First-principles data

r²SCAN gives Y₆MnAs₂ (P6̄2m) a lattice constant a of 7.889 Å, a lattice constant c of 4.312 Å, a density of 5.275 g/cm³, a mean distance to the nearest neighbour of 3.038 Å and a shortest distance between two atoms of 2.918 Å. r²SCAN predicts that AuRuTi<sub>2</sub> (#123) has a lattice constant a of 3.056 Å, a lattice constant c of 6.737 Å, a density of 10.39 g/cm³, a mean distance to the nearest neighbour of 2.693 Å and a shortest distance between two atoms of 2.644 Å. r²SCAN gives an arsenic substitutional on nitrogen (next to 2 Ga and 2 In) in ordered In<sub>0.25</sub>Ga<sub>0.75</sub>N (#115) (1/16 substitution) a lattice constant a of 3.312 Å, a lattice constant c of 9.398 Å, a mean distance from the doped site to its 4 nearest neighbours of 2.350 Å and a change in volume per atom of 4.467 %. r²SCAN gives Ga<sub>3</sub>InP<sub>2</sub>As<sub>2</sub> (#38) a lattice constant a of 4.013 Å, a lattice constant b of 8.009 Å and a lattice constant c of 11.37 Å. r²SCAN gives Ga substituting for Si in LiNi2Si (Fm-3m) (1 in 8) a lattice constant a of 5.503 Å, a mean distance from the doped site to its 8 nearest neighbours of 2.447 Å and a change in volume per atom of 1.004 %. r²SCAN gives Zn substituting for Pd in Sr2Pd2Ag (P4/mbm) (1 in 12) a lattice constant a of 7.637 Å, a lattice constant c of 4.277 Å, a mean distance from the doped site to its 9 nearest neighbours of 3.082 Å and a change in volume per atom of 1.006 %. PBEsol gives a tin substitutional on germanium in Al<sub>4</sub>NiGdGe<sub>2</sub> (#166) (1/8 substitution) a lattice constant a of 4.086 Å, a lattice constant c of 30.93 Å, a mean distance from the doped site to its 7 nearest neighbours of 2.838 Å and a change in volume per atom of 1.651 %. r²SCAN predicts that Ta substituting for V in BaRuV2O8 (P-3m1) (1 in 6) has a lattice constant a of 5.560 Å, a lattice constant c of 7.136 Å, a mean distance from the doped site to its 4 nearest neighbours of 1.842 Å and a change in volume per atom of 1.739 %. r²SCAN gives GaInB<sub>2</sub>P<sub>4</sub> (#38) a lattice constant a of 3.538 Å, a lattice constant b of 7.101 Å and a lattice constant c of 10.71 Å. r²SCAN gives a sulfur substitutional on nitrogen in SnLa<sub>2</sub>CaN (#10) (1/6 substitution) a lattice constant a of 4.990 Å, a lattice constant b of 5.167 Å, a lattice constant c of 5.165 Å, a mean distance from the doped site to its 6 nearest neighbours of 2.740 Å and a change in volume per atom of 3.697 %. r²SCAN predicts that Pb substituting for Sn in MgAg2SnSe4 (I-4) (1 in 4) has a lattice constant a of 6.116 Å, a lattice constant c of 11.81 Å, a mean distance from the doped site to its 4 nearest neighbours of 2.667 Å and a change in volume per atom of 0.717 %. r²SCAN predicts that an aluminum substitutional on iron in FeSO<sub>4</sub> (#62) (1/8 substitution) has a lattice constant a of 8.663 Å, a lattice constant b of 6.754 Å, a lattice constant c of 4.781 Å, a mean distance from the doped site to its 6 nearest neighbours of 1.934 Å and a change in volume per atom of -1.319 %. r²SCAN gives W substituting for Zr in Hf3ZrRh2 (P4mm) (1 in 4) a lattice constant a of 3.247 Å, a lattice constant c of 10.50 Å, a mean distance from the doped site to its 14 nearest neighbours of 3.064 Å and a change in volume per atom of -1.575 %. r²SCAN gives a germanium substitutional on arsenic in Ta<sub>2</sub>BaAs<sub>2</sub>O<sub>11</sub> (#166) (dopant: Ge, 12.5%) a lattice constant a of 5.470 Å, a lattice constant c of 28.84 Å and a change in volume per atom of 0.122 %. r2SCAN+D3(BJ) predicts that Pt<sub>4</sub>S<sub>6</sub>SeTe (#156) has a lattice constant a of 3.630 Å and a lattice constant c of 20.50 Å. r²SCAN predicts that Ag<sub>3</sub>Pt<sub>13</sub> (#38) has a lattice constant a of 7.967 Å, a lattice constant b of 7.940 Å and a lattice constant c of 7.872 Å.